DFT results

compound, symmetry, case, method, remark, result
4H-SiC, P63mc, "P on Si's site next to a vacancy of C, 4H polytype, charge +1, on the C site with 4 Si at 1.88 to 1.90 Å and the Si site with 4 C at 1.89 to 1.90 Å, atom: C with 1 P at 1.86 Å and 3 Si at 1.88 to 1.90 Å, 1.9 Å from the defect", r²SCAN ΔSCF, such values missed their lab check, C 1s binding energy shift with respect to the corresponding site in the pristine bulk 0.72 eV; C 1s binding energy minus its site-averaged value in the defect-free lattice 0.75 eV; initial-state contribution to the C 1s core-level shift relative to the same site in the perfect crystal 0.83 eV; final-state term of the C 1s CLS (referenced to the equivalent site in the defect-free bulk) -0.11 eV
pristine C54 TiSi2(001), -, "C atom (in C3H9Si; bonded to 3 H and Si; one of 2 alike) of reacted SiMe3Cl (split into C3H9Si (on Si and Ti) and Cl (on Ti)), coverage = 0.64/nm2", RPBE ΔSCF on r²SCAN+rVV10 geometries, "not checked against measurements; the thin slab distorts; the surface is metastable, as it has a lower form; other products may be lower", "chemical shift of the carbon 1s binding energy relative to C with 3 H and one Si as neighbours in chlorotrimethylsilane vapour, with the surface's pre-adsorption work function added -2.03 eV"
cubic diamond (carbon), -, "B–As complex (B_C–As_C), charge 0, atom: C with 3 C at 1.51 to 1.54 Å and 1 B at 1.55 Å, 1.5 Å from the defect", PBEsol ΔSCF on r²SCAN geometries, such values missed their lab check, ΔEB(C 1s) relative to the perfect crystal -1.11 eV
beta-silicon nitride, "P6_3/m, No. 176", "vacancy–C complex (V_N–C_N), charge 0, on the N site with 3 Si at 1.73 Å and the N site with 3 Si at 1.73 to 1.74 Å, atom: C with 3 Si at 1.68 to 1.77 Å, part of the defect", PBEsol ΔSCF on r²SCAN geometries, such values missed their lab check, C 1s XPS chemical shift vs. C on the Si site (q = 0) -7.21 eV
amorphous SiO2 surface at a coverage of 4.1 OH per nm², -, "C atom (in C3H7Cl2Si; bonded to 3 H and C) of the adsorbed product of the step O-H* + Si(nPr)Cl3 → O-Si(nPr)Cl2* + HCl, coverage = 0.69/nm2", r²SCAN ΔSCF on r²SCAN+rVV10 geometries, "not checked against measurements; one small patch, and a learned potential made the glass; the surface is metastable, as it has a lower form; the product may have lower forms", core-level C 1s binding-energy shift (relative to C bonded to 3 H and C in gaseous Si(nPr)Cl3) -0.70 eV; initial-state part of the C 1s shift (relative to C bonded to 3 H and C in gaseous Si(nPr)Cl3) -0.16 eV; final-state (screening) part of the C 1s shift (relative to C bonded to 3 H and C in gaseous Si(nPr)Cl3) -0.54 eV
diamond cubic silicon, -, "Cl–C complex (Cl_i–C_Si), charge -1, atom: C with 3 Si at 1.89 to 1.90 Å, part of the defect", r²SCAN ΔSCF, such values missed their lab check; one k-point can split like atoms by about 0.3 eV, "C 1s XPS chemical shift vs. C on the Si site (q = 0) -2.32 eV; C 1s BE shift due to initial-state effects, relative to the C-on-Si defect at q = 0 -2.02 eV; core-hole screening contribution to the C 1s binding-energy shift with respect to substitutional C_Si with charge 0 -0.30 eV"
polar-face SiO2/4H-SiC interface model 2, -, "C atom (bonded to 1 C at 1.69 Å and 3 Si at 1.90 to 1.91 Å; 0.0 Å from the defect's centre; at the interface at the Si face (0001) of 4H-SiC) at a C dangling bond (backed by three Si, a C adatom over a second-layer C) (charge +1; at the interface at the Si face (0001) of 4H-SiC) in a stack", HSE06 ΔSCF, atoms' shifts narrowly missed their lab check; one small model of the interface, "EB(C 1s, with defect) − EB(C 1s, same atom without defect) 1.83 eV"
"hydroxylated monoclinic HfO2(-111), with 2.3 terminal OH and 2.3 bridging OH per nm²", -, "C atom (bonded to 3 H and O; one of 3 alike) of intact adsorbed SiPh(OMe)3, coverage 0.76 per nm²", r²SCAN ΔSCF on r²SCAN+rVV10 geometries, not checked against measurements, core-level C 1s binding-energy shift (relative to C bonded to 3 H and O in gaseous SiPh(OMe)3) -0.93 eV; initial-state part of the C 1s shift (relative to C bonded to 3 H and O in gaseous SiPh(OMe)3) 0.33 eV; final-state (screening) part of the C 1s shift (relative to C bonded to 3 H and O in gaseous SiPh(OMe)3) -1.26 eV
pristine surface of amorphous InGaZnO4, -, "C atom (bonded to H, O and 2 C) of intact adsorbed AlMe2(OiPr), coverage = 0.86/nm2", PBEsol ΔSCF on r²SCAN+rVV10 geometries, "not checked against measurements; one small patch, and a learned potential made the glass", "C 1s core-level shift with respect to C bound to H, O and 2 C in gas-phase dimethylaluminum isopropoxide 0.03 eV"
bare Cu(111), -, "C atom (in CH3In; bonded to 3 H and In) of reacted InMe3 (split into CH3In (on Cu) and 2 × CH3 (on Cu)), coverage 1.14 per nm²", PBEsol ΔSCF on r²SCAN+rVV10 geometries, "not checked against measurements; other products may be lower; the hole is probably overscreened in this small cell; a charge-transfer final state, so the main line may lie higher", "C 1s CLS (ref.: C bonded to 3 H and In in InMe3 gas, WF of adsorbate-free surface added) -0.54 eV"
clean NiSi(010) slab (Miller indices referred to the Pnma cell with b shortest), -, "C atom (in CH3; bonded to 3 H, and to Si of the surface) of reacted AlMeCl2 (split into AlCl2 (on Ni and Si) and CH3 (on Si)), coverage = 0.89/nm2", PBEsol ΔSCF on r²SCAN+rVV10 geometries, "not checked against measurements; the thin slab distorts; the surface is metastable, as it has a lower form; other products may be lower", "core-level C 1s binding-energy shift (relative to C bonded to 3 H and Al in gaseous AlMeCl2, after adding the adsorbate-free surface's work function) -2.45 eV"
Ir(111) with one fcc-bound O atom per four top-layer Ir atoms (2×2 periodicity), -, "C atom (bonded to 3 H and C; one of 2 alike) of intact adsorbed AlMe2(OiPr), coverage = 0.98/nm2", r²SCAN ΔSCF on r²SCAN+rVV10 geometries, "not checked against measurements; at best metastable, as a reacted form is lower", "core-level C 1s binding-energy shift (relative to C bonded to 3 H and C in gaseous AlMe2(OiPr), after adding the adsorbate-free surface's work function) -0.81 eV; initial-state part of the C 1s shift (relative to C bonded to 3 H and C in gaseous AlMe2(OiPr), after adding the adsorbate-free surface's work function) 0.80 eV; final-state (screening) part of the C 1s shift (relative to C bonded to 3 H and C in gaseous AlMe2(OiPr), after adding the adsorbate-free surface's work function) -1.61 eV"